* TlSmMo2O8 (P4/nnc), (100) surface: the study of adsorption in HSE06+D4 (starting from r²SCAN's structures) energy of adsorption of OH from the D4-corrected HSE06 hybrid functional 2.22 eV
* nickel tellurite (0001) surface (R-3), slab: large: the study of adsorption in HSE06+D4 (starting from r²SCAN's structures) energy of adsorption of OH from the D4-corrected HSE06 hybrid functional 2.02 eV